Relaxed structures from a DFT study of SiHCl2 adsorbed on Co/Si-terminated CoSi(100) precovered with 1.3 iPr-amd per nm²

They can include metastable forms and reference structures, such as a clean host or a free molecule. Learned potentials proposed many of the starting structures, and made any amorphous part.

A slab (C16Cl2Co64H35N4Si65), relaxed in rev-vdW-DF2 with the first 64 atoms held:
186
Lattice="12.4992 0 0 0 12.4992 0 0 0 25" pbc="T T F"
Co 0 2.219 6
Co 6.25 2.219 6
Co 3.125 5.344 6
Co 9.374 5.344 6
Co 0 8.469 6
Co 6.25 8.469 6
Co 3.125 11.594 6
Co 9.374 11.594 6
Si 0.983 0 6.055
Si 7.232 0 6.055
Si 4.107 3.125 6.055
Si 10.357 3.125 6.055
Si 0.983 6.25 6.055
Si 7.232 6.25 6.055
Si 4.107 9.374 6.055
Si 10.357 9.374 6.055
Si 4.687 0.58 6.874
Si 10.937 0.58 6.874
Co 2.468 1.562 6.929
Co 8.718 1.562 6.929
Si 1.562 3.704 6.874
Si 7.812 3.704 6.874
Co 5.593 4.687 6.929
Co 11.842 4.687 6.929
Si 4.687 6.829 6.874
Si 10.937 6.829 6.874
Co 2.468 7.812 6.929
Co 8.718 7.812 6.929
Si 1.562 9.954 6.874
Si 7.812 9.954 6.874
Co 5.593 10.937 6.929
Co 11.842 10.937 6.929
Co 4.687 2.468 8.21
Co 10.937 2.468 8.21
Co 1.562 5.593 8.21
Co 7.812 5.593 8.21
Co 4.687 8.718 8.21
Co 10.937 8.718 8.21
Co 1.562 11.842 8.21
Co 7.812 11.842 8.21
Si 0.58 1.562 8.264
Si 6.829 1.562 8.264
Si 3.704 4.687 8.264
Si 9.954 4.687 8.264
Si 0.58 7.812 8.264
Si 6.829 7.812 8.264
Si 3.704 10.937 8.264
Si 9.954 10.937 8.264
Co 5.344 0 9.139
Co 11.594 0 9.139
Si 3.125 0.983 9.084
Si 9.374 0.983 9.084
Co 2.219 3.125 9.139
Co 8.469 3.125 9.139
Si 0 4.107 9.084
Si 6.25 4.107 9.084
Co 5.344 6.25 9.139
Co 11.594 6.25 9.139
Si 3.125 7.232 9.084
Si 9.374 7.232 9.084
Co 2.219 9.374 9.139
Co 8.469 9.374 9.139
Si 0 10.357 9.084
Si 6.25 10.357 9.084
Co 0.01 2.219 10.424
Co 6.25 2.209 10.446
Co 3.131 5.332 10.405
Co 9.392 5.347 10.422
Co 0.005 8.472 10.421
Co 6.263 8.456 10.432
Co 3.143 11.606 10.428
Co 9.387 11.592 10.425
Si 0.983 0.009 10.488
Si 4.115 3.104 10.502
Si 10.361 3.115 10.498
Si 0.974 6.256 10.462
Si 7.243 6.251 10.492
Si 4.11 9.373 10.486
Si 10.35 9.369 10.496
Si 7.239 12.492 10.502
Si 4.701 0.585 11.316
Si 10.956 0.555 11.337
Co 8.756 1.513 11.328
Si 1.559 3.683 11.296
Si 7.847 3.703 11.27
Co 5.623 4.661 11.32
Co 11.841 4.686 11.335
Si 4.709 6.823 11.31
Si 10.947 6.81 11.331
Co 2.477 7.784 11.277
Co 8.733 7.77 11.347
Si 1.567 9.938 11.287
Si 7.818 9.947 11.293
Co 5.606 10.912 11.297
Co 11.835 10.934 11.338
Co 2.489 1.56 11.351
Co 10.973 2.457 12.611
Si 3.662 4.732 12.636
Co 1.57 5.603 12.558
Co 7.889 5.633 12.622
Co 4.714 8.731 12.614
Co 10.942 8.703 12.601
Co 1.59 11.83 12.585
Co 7.875 11.87 12.63
Si 0.593 1.51 12.842
Si 6.895 1.518 12.812
Co 4.778 2.53 12.768
Si 0.577 7.773 12.801
Si 6.82 7.754 12.842
Si 10.002 4.694 12.867
Si 3.734 10.89 12.86
Si 9.983 10.922 12.871
Co 8.508 3.082 13.33
Si 3.179 0.843 13.442
Si 0.07 4.005 13.443
Si 6.448 4.034 13.405
Si 3.163 7.202 13.418
Co 2.19 9.302 13.393
Co 8.442 9.331 13.363
Si 0.069 10.242 13.44
Si 6.334 10.315 13.431
Co 5.322 12.453 13.41
Co 2.248 3.08 13.517
Co 5.276 6.118 13.481
Si 9.509 0.921 13.643
Co 11.64 6.129 13.56
Si 9.507 7.17 13.638
Co 11.621 12.371 13.567
Si 4.039 3.101 14.825
H 2.329 3.353 15.075
H 7.412 1.347 15.277
H 1.1 5.842 15.289
H 7.419 7.348 15.318
H 1.064 12.163 15.335
N 11.579 0.115 15.487
N 9.371 0.813 15.468
N 11.659 6.459 15.462
N 9.438 7.119 15.469
Cl 4.663 5.113 15.67
H 8.396 9.55 15.913
C 8.088 1.161 16.131
C 0.458 6.134 16.132
C 10.617 6.931 16.129
C 8.148 7.407 16.146
H 1.211 8.17 16.104
C 10.512 0.525 16.155
H 12.388 10.19 16.247
H 7.292 11.657 16.154
C 0.37 12.305 16.175
H 8.68 3.238 16.31
H 0.915 1.891 16.446
H 12.342 4.078 16.446
Cl 4.426 2.025 16.599
H 7.703 5.342 16.595
C 8.031 8.838 16.677
C 1.207 7.302 16.782
C 8.115 2.492 16.893
H 2.255 6.994 16.927
H 6.972 9.074 16.869
C 0.33 10.959 16.902
C 7.455 12.478 16.868
C 0.989 0.941 16.996
H 7.085 2.86 17.008
C 0.345 4.883 17.008
H 2.058 0.725 17.126
C 7.7 6.31 17.114
H 1.357 10.643 17.145
H 6.477 0.279 17.268
H 1.354 4.531 17.276
H 6.667 6.515 17.432
C 10.547 0.753 17.647
C 10.735 7.386 17.564
H 11.118 8.42 17.57
H 8.593 9.021 17.604
H 8.056 12.086 17.7
H 0.814 7.617 17.757
H 12.253 10.978 17.839
H 10.871 1.785 17.852
H 8.558 2.429 17.896
H 12.284 5.043 17.942
H 0.556 1.075 17.995
H 8.314 6.217 18.02
H 11.244 0.075 18.141
H 9.566 0.618 18.101
H 11.427 6.767 18.137
H 9.775 7.388 18.077

A slab (C16Cl2Co64H35N4Si65), relaxed in rev-vdW-DF2 with the first 64 atoms held:
186
Lattice="12.4992 0 0 0 12.4992 0 0 0 25" pbc="T T F"
Co 0 2.219 6
Co 6.25 2.219 6
Co 3.125 5.344 6
Co 9.374 5.344 6
Co 0 8.469 6
Co 6.25 8.469 6
Co 3.125 11.594 6
Co 9.374 11.594 6
Si 0.983 0 6.055
Si 7.232 0 6.055
Si 4.107 3.125 6.055
Si 10.357 3.125 6.055
Si 0.983 6.25 6.055
Si 7.232 6.25 6.055
Si 4.107 9.374 6.055
Si 10.357 9.374 6.055
Si 4.687 0.58 6.874
Si 10.937 0.58 6.874
Co 2.468 1.562 6.929
Co 8.718 1.562 6.929
Si 1.562 3.704 6.874
Si 7.812 3.704 6.874
Co 5.593 4.687 6.929
Co 11.842 4.687 6.929
Si 4.687 6.829 6.874
Si 10.937 6.829 6.874
Co 2.468 7.812 6.929
Co 8.718 7.812 6.929
Si 1.562 9.954 6.874
Si 7.812 9.954 6.874
Co 5.593 10.937 6.929
Co 11.842 10.937 6.929
Co 4.687 2.468 8.21
Co 10.937 2.468 8.21
Co 1.562 5.593 8.21
Co 7.812 5.593 8.21
Co 4.687 8.718 8.21
Co 10.937 8.718 8.21
Co 1.562 11.842 8.21
Co 7.812 11.842 8.21
Si 0.58 1.562 8.264
Si 6.829 1.562 8.264
Si 3.704 4.687 8.264
Si 9.954 4.687 8.264
Si 0.58 7.812 8.264
Si 6.829 7.812 8.264
Si 3.704 10.937 8.264
Si 9.954 10.937 8.264
Co 5.344 0 9.139
Co 11.594 0 9.139
Si 3.125 0.983 9.084
Si 9.374 0.983 9.084
Co 2.219 3.125 9.139
Co 8.469 3.125 9.139
Si 0 4.107 9.084
Si 6.25 4.107 9.084
Co 5.344 6.25 9.139
Co 11.594 6.25 9.139
Si 3.125 7.232 9.084
Si 9.374 7.232 9.084
Co 2.219 9.374 9.139
Co 8.469 9.374 9.139
Si 0 10.357 9.084
Si 6.25 10.357 9.084
Co 0.002 2.21 10.448
Co 6.259 2.219 10.425
Co 3.142 5.346 10.422
Co 9.38 5.332 10.405
Co 0.013 8.456 10.432
Co 6.254 8.472 10.421
Co 3.138 11.593 10.425
Co 9.393 11.606 10.428
Si 7.233 0.009 10.489
Si 4.112 3.114 10.499
Si 10.365 3.103 10.501
Si 0.994 6.25 10.491
Si 7.224 6.257 10.461
Si 4.1 9.369 10.496
Si 10.36 9.373 10.486
Si 0.99 12.492 10.5
Si 4.707 0.557 11.337
Si 10.951 0.584 11.317
Co 2.507 1.514 11.33
Si 1.601 3.701 11.273
Si 7.808 3.683 11.295
Co 5.591 4.686 11.334
Co 11.871 4.662 11.317
Si 4.697 6.809 11.331
Si 10.958 6.824 11.31
Co 2.483 7.77 11.347
Co 8.727 7.785 11.276
Si 1.567 9.944 11.293
Si 7.817 9.938 11.288
Co 5.587 10.933 11.337
Co 11.854 10.911 11.298
Co 8.738 1.56 11.352
Co 4.722 2.456 12.616
Si 9.912 4.733 12.634
Co 1.639 5.631 12.62
Co 7.819 5.604 12.557
Co 4.693 8.703 12.602
Co 10.964 8.732 12.615
Co 7.84 11.83 12.586
Co 1.624 11.866 12.623
Si 0.647 1.517 12.813
Si 6.843 1.51 12.843
Co 11.027 2.53 12.768
Si 0.571 7.755 12.843
Si 6.827 7.773 12.801
Si 3.751 4.69 12.868
Si 3.733 10.922 12.863
Si 9.984 10.89 12.861
Co 2.254 3.079 13.345
Si 9.428 0.843 13.444
Si 0.192 4.036 13.397
Si 6.32 4.006 13.442
Si 9.412 7.203 13.418
Co 2.193 9.329 13.365
Co 8.439 9.302 13.394
Si 6.319 10.241 13.44
Si 0.084 10.318 13.435
Co 11.572 12.454 13.411
Co 8.497 3.084 13.514
Co 11.526 6.118 13.48
Si 3.258 0.915 13.645
Co 5.39 6.128 13.558
Si 3.257 7.167 13.638
Co 5.373 12.372 13.563
Si 10.286 3.102 14.826
H 8.58 3.375 15.068
H 1.096 1.106 15.263
H 7.354 5.848 15.283
H 1.167 7.309 15.322
H 7.298 12.124 15.35
N 5.308 0.06 15.487
N 3.083 0.699 15.462
N 5.413 6.458 15.46
N 3.189 7.111 15.47
Cl 10.92 5.115 15.668
H 2.181 3.211 15.789
H 2.1 9.531 15.873
C 1.808 1.1 16.107
C 6.713 6.137 16.128
C 4.37 6.928 16.128
C 1.899 7.39 16.146
H 7.456 8.178 16.105
C 4.206 0.364 16.156
H 7.204 1.863 16.247
C 6.6 12.288 16.184
H 6.102 4.079 16.448
H 6.136 10.179 16.373
Cl 10.646 2.035 16.611
C 1.859 2.543 16.613
H 1.509 5.322 16.641
C 1.766 8.826 16.659
C 7.459 7.306 16.778
H 1.41 11.565 16.762
C 7.176 0.997 16.925
H 0.859 2.867 16.939
H 8.509 7.003 16.917
H 0.708 9.047 16.873
C 6.607 4.885 17.004
C 6.609 10.975 16.972
C 1.208 0.092 17.095
H 0.118 0.229 17.106
C 1.466 6.303 17.134
H 8.213 0.773 17.214
H 7.651 10.673 17.161
H 7.618 4.535 17.266
H 2.561 2.69 17.448
H 0.421 6.484 17.426
C 4.491 7.385 17.562
H 4.894 8.412 17.566
H 2.35 9.032 17.568
C 4.13 0.283 17.661
H 6.634 1.292 17.833
H 7.07 7.615 17.757
H 6.054 5.046 17.941
H 6.093 11.028 17.941
H 3.636 11.842 17.949
H 1.563 0.211 18.127
H 5.114 0.296 18.12
H 3.547 1.107 18.081
H 2.062 6.253 18.055
H 5.17 6.756 18.139
H 3.53 7.408 18.072

A slab (C16Cl2Co64H35N4Si65), relaxed in rev-vdW-DF2 with the first 64 atoms held:
186
Lattice="12.4992 0 0 0 12.4992 0 0 0 25" pbc="T T F"
Co 0 2.219 6
Co 6.25 2.219 6
Co 3.125 5.344 6
Co 9.374 5.344 6
Co 0 8.469 6
Co 6.25 8.469 6
Co 3.125 11.594 6
Co 9.374 11.594 6
Si 0.983 0 6.055
Si 7.232 0 6.055
Si 4.107 3.125 6.055
Si 10.357 3.125 6.055
Si 0.983 6.25 6.055
Si 7.232 6.25 6.055
Si 4.107 9.374 6.055
Si 10.357 9.374 6.055
Si 4.687 0.58 6.874
Si 10.937 0.58 6.874
Co 2.468 1.562 6.929
Co 8.718 1.562 6.929
Si 1.562 3.704 6.874
Si 7.812 3.704 6.874
Co 5.593 4.687 6.929
Co 11.842 4.687 6.929
Si 4.687 6.829 6.874
Si 10.937 6.829 6.874
Co 2.468 7.812 6.929
Co 8.718 7.812 6.929
Si 1.562 9.954 6.874
Si 7.812 9.954 6.874
Co 5.593 10.937 6.929
Co 11.842 10.937 6.929
Co 4.687 2.468 8.21
Co 10.937 2.468 8.21
Co 1.562 5.593 8.21
Co 7.812 5.593 8.21
Co 4.687 8.718 8.21
Co 10.937 8.718 8.21
Co 1.562 11.842 8.21
Co 7.812 11.842 8.21
Si 0.58 1.562 8.264
Si 6.829 1.562 8.264
Si 3.704 4.687 8.264
Si 9.954 4.687 8.264
Si 0.58 7.812 8.264
Si 6.829 7.812 8.264
Si 3.704 10.937 8.264
Si 9.954 10.937 8.264
Co 5.344 0 9.139
Co 11.594 0 9.139
Si 3.125 0.983 9.084
Si 9.374 0.983 9.084
Co 2.219 3.125 9.139
Co 8.469 3.125 9.139
Si 0 4.107 9.084
Si 6.25 4.107 9.084
Co 5.344 6.25 9.139
Co 11.594 6.25 9.139
Si 3.125 7.232 9.084
Si 9.374 7.232 9.084
Co 2.219 9.374 9.139
Co 8.469 9.374 9.139
Si 0 10.357 9.084
Si 6.25 10.357 9.084
Co 0.001 2.209 10.447
Co 6.26 2.218 10.424
Co 3.143 5.347 10.422
Co 9.38 5.332 10.405
Co 0.013 8.457 10.432
Co 6.253 8.472 10.422
Co 3.138 11.592 10.425
Co 9.392 11.606 10.428
Si 7.232 0.009 10.489
Si 4.112 3.114 10.497
Si 10.365 3.102 10.501
Si 0.994 6.252 10.491
Si 7.224 6.256 10.461
Si 4.1 9.368 10.498
Si 10.359 9.373 10.486
Si 0.99 12.492 10.5
Si 4.707 0.555 11.337
Si 10.95 0.584 11.317
Co 2.506 1.514 11.33
Si 1.6 3.702 11.271
Si 7.809 3.683 11.295
Co 5.591 4.686 11.332
Co 11.871 4.662 11.316
Si 4.697 6.81 11.332
Si 10.959 6.824 11.309
Co 2.483 7.771 11.35
Co 8.727 7.784 11.276
Si 1.568 9.944 11.297
Si 7.817 9.938 11.287
Co 5.586 10.932 11.337
Co 11.853 10.912 11.295
Co 8.738 1.56 11.353
Co 4.723 2.456 12.613
Si 9.913 4.732 12.635
Co 1.64 5.631 12.617
Co 7.82 5.603 12.557
Co 4.692 8.701 12.607
Co 10.963 8.732 12.614
Co 7.838 11.829 12.587
Co 1.623 11.865 12.623
Si 0.646 1.517 12.812
Si 6.842 1.506 12.847
Co 11.026 2.53 12.769
Si 0.571 7.753 12.842
Si 6.827 7.77 12.801
Si 3.751 4.692 12.862
Si 3.729 10.919 12.863
Si 9.983 10.891 12.862
Co 2.255 3.082 13.341
Si 9.427 0.843 13.446
Si 0.193 4.037 13.395
Si 6.319 4.002 13.437
Si 9.413 7.201 13.415
Co 2.19 9.326 13.378
Co 8.439 9.301 13.393
Si 6.318 10.238 13.437
Si 0.078 10.321 13.43
Co 11.571 12.455 13.411
Co 8.496 3.084 13.516
Co 11.527 6.118 13.479
Si 3.259 0.919 13.643
Co 5.393 6.127 13.558
Si 3.263 7.163 13.649
Co 5.37 12.368 13.565
Si 10.285 3.101 14.826
H 8.578 3.374 15.07
H 1.103 1.148 15.262
H 7.333 5.758 15.291
H 1.157 7.285 15.321
H 7.263 12.003 15.36
N 5.3 0.045 15.49
N 3.088 0.731 15.462
N 5.399 6.389 15.47
N 3.17 7.023 15.482
H 2.181 9.518 15.616
Cl 10.929 5.115 15.666
H 2.192 3.258 15.78
H 7.467 8.093 15.976
C 1.816 1.144 16.105
C 6.702 6.07 16.135
C 1.896 7.418 16.132
C 4.206 0.381 16.157
H 7.267 1.761 16.247
C 4.328 6.764 16.153
C 6.575 12.211 16.192
H 5.989 10.13 16.413
C 1.862 8.905 16.488
Cl 10.642 2.042 16.617
C 1.867 2.591 16.604
H 6.073 4.036 16.57
C 7.445 7.278 16.717
H 0.836 9.211 16.746
H 1.422 11.612 16.768
C 7.221 0.893 16.921
H 0.865 2.915 16.924
H 8.487 6.981 16.916
H 1.556 5.451 17.001
C 6.511 10.907 16.995
C 1.216 0.14 17.098
H 0.126 0.274 17.107
C 6.634 4.85 17.059
H 8.255 0.623 17.179
H 7.656 4.485 17.247
H 7.535 10.549 17.183
C 1.387 6.507 17.255
H 0.301 6.653 17.347
H 2.525 9.169 17.328
H 2.565 2.74 17.443
C 4.136 0.333 17.663
C 4.342 6.891 17.656
H 7.03 7.679 17.653
H 6.721 1.205 17.848
H 6.166 5.053 18.033
H 5.354 7.021 18.035
H 3.744 7.746 17.986
H 6.006 11.005 17.966
H 3.651 11.897 17.979
H 1.57 0.263 18.129
H 5.123 0.366 18.116
H 3.55 1.164 18.065
H 3.921 5.986 18.118
H 1.829 6.716 18.236
